DFT results

compound & symmetry & system & method & donor depth below Ec [eV] & acceptor level above the VBM [eV] & depth ΔE of the deepest defect level from the closer of Ec and Ev [eV] \\
\hline
PbCd3Si2O9 & P21/c & Na(Cd) defect & r2SCAN, against HSE06's band edges & 1.77 & 1.04 & 1.04 \\